formula & symmetry & theory & CIELAB lightness L* & redness (a*) & b* coordinate in CIELAB colour space & C* (CIELAB color) \\
\hline
IrY₂Ge & P2₁/m, monoclinic & r2SCAN meta-GGA & 74 & 1 & 5 & 5 \\
ordered Zr₀.₅Ti₀.₅Al & P4/mmm, tetragonal & r2SCAN meta-GGA & 75 & 1 & 0.00 & 1 \\
InPd₂Y₃ & P4/mmm, tetragonal & r2SCAN meta-GGA & 76 & -3 & 10 & 10 \\
TaSbSe₄ & C2/m, monoclinic & r2SCAN+rVV10 & 67 & 5 & 5 & 7 \\
Sc4Bi2SbTe & P2/m & r2SCAN+rVV10 & 71 & 0.00 & -2 & 2 \\
Ti₃S & I4̄, tetragonal & r2SCAN meta-GGA & 80 & -1 & 4 & 4 \\
Au₅Ag₂Cu₄ & C2/m, monoclinic & r2SCAN meta-GGA & 84 & 5 & 11 & 12 \\
LaMgCu2Ge2 & P-3m1 & r2SCAN meta-GGA & 73 & 2 & 0.00 & 2 \\
Ni5GaB2 & Immm & r2SCAN meta-GGA & 78 & 2 & 5 & 5 \\
CuNiLaSi₂ & I4̄m2, tetragonal & r2SCAN meta-GGA & 70 & 2 & -4 & 4 \\
In₅Mg₂ & P4/mbm, tetragonal & r2SCAN meta-GGA & 95 & -2 & 3 & 4 \\
AlZn₆CuSr₂ & R3̄m, rhombohedral & r2SCAN meta-GGA & 84 & -1 & 2 & 2 \\
Al₃Ag₂Ca₂ & C2/m, monoclinic & r2SCAN meta-GGA & 82 & 1 & 1 & 1 \\
In₂Ni₇Ca₃ & R3̄m, rhombohedral & r2SCAN meta-GGA & 79 & 0.00 & 10 & 10 \\
Sn₄Pd₂Rh & C2/m, monoclinic & r2SCAN meta-GGA & 79 & 4 & 1 & 4 \\
ZnRh₉V₂ & P4/mmm, tetragonal & r2SCAN meta-GGA & 90 & -1 & 2 & 2 \\
AuCo₂Te₄ & Fd3̄m, cubic & r2SCAN meta-GGA & 73 & 0.00 & 1 & 1 \\
WTi₄C₄N & R3̄m, rhombohedral & r2SCAN meta-GGA & 65 & 3 & -5 & 6 \\
Ni₉FeTa₂ & P4/mmm, tetragonal & r2SCAN meta-GGA & 83 & 0.00 & 0.00 & 0.00 \\
In₂AuCuPd₂Zr₂ & P4̄m2, tetragonal & r2SCAN meta-GGA & 69 & 4 & 1 & 4 \\
Zr2NiAl8 & P4/mmm & r2SCAN meta-GGA & 76 & -1 & -1 & 2 \\
ordered Zr₀.₅Ti₀.₅Au₂ & P4/mmm, tetragonal & r2SCAN meta-GGA & 76 & -3 & 6 & 6 \\
Ga₃Au₄Ba₂Si & P4̄m2, tetragonal & r2SCAN meta-GGA & 84 & -2 & 4 & 4 \\
GeIrS3 & P21/m & r2SCAN+rVV10 & 70 & -2 & 6 & 6 \\